DFT results

r²SCAN (VASP, on a learned potential's structure, coarse mesh) predicts that the Rh Σ11(113) grain boundary with B substituted at the tight site has a grain boundary segregation energy per defect of -0.4 eV and a grain boundary energy per unit area of -0.0425 J m⁻².